SiTeSe in P21/c by r²SCAN+rVV10 => ΔHf -0.29 eV/atom
FeHfSi in P-62m, No. 189, double counting: fixed, kelvin: 600 by r²SCAN+DMFT at 600 K with a fixed double counting, paramagnetic => Eg (DMFT, paramagnetic) 0.0 eV
CaNaP in P4/nmm, No. 129, (211) surface plane by DFT (r2SCAN) => surface energy σ 0.58 J m⁻²
Pb2Sr4Ba2NF in Cmmm, No. 65 by r²SCAN+rVV10 => mass density 5.87 g/cm³, ΔE vs. competing phases 45 meV per atom, energy of cohesion 3.71 eV/atom, electronic density of states at the Fermi level N(EF) 0.01 per eV per atom
PdMn3 in Pmmn, No. 59 by DFT (r2SCAN) => largest atom-resolved magnetic moment 3.95 Bohr magnetons, saturation magnetization 0.00 T, abs(P(EF)) 0.00 %, FM stabilisation energy against the most favourable competing order -219 meV per magnetic atom
Ba2OsO3N in Cmcm by DFT (r2SCAN) => ΔHf -1.95 eV/atom
AgAuSe2 in P42/mmc by DFT (r2SCAN) => V/N 25.3 Å³ per atom
MnRh3Sb4 in P63/mmc by r²SCAN+rVV10 => V/N 19.8 Å³ per atom
Ir2MnB2 in P-3m1, No. 164 by DFT (r2SCAN) => V/N 11.7 Å³ per atom
ZrCuLaN2 in P-1, No. 2 by DFT (r2SCAN) => mass density 7.04 g/cm³, ΔE vs. competing phases 66 meV per atom, energy of cohesion 5.96 eV/atom, electronic density of states at the Fermi level N(EF) 0.23 per eV per atom
La2SrO4 in I4/mmm, No. 139 by DFT (r2SCAN) => V/N 18.4 Å³ per atom
Mg2Zn2SiN4 in Pbca, no spin by DFT (r2SCAN) => V/N 11.2 Å³ per atom
ZrInN in P3m1, No. 156 by DFT (r2SCAN) => ΔHf -1.28 eV/atom
Co2FeRuS5 in R3m, no spin by r²SCAN+rVV10 => mass density 5.48 g/cm³, energy of cohesion 4.52 eV/atom, electronic density of states at the Fermi level N(EF) 0.752 per eV per atom
Co2Rh4Be2Al3 in I4/mmm by DFT (r2SCAN) => V/N 11.9 Å³ per atom
MnInMoO4 in Imma by r²SCAN+U => mass density 6.05 g/cm³, ΔE vs. competing phases 9 meV per atom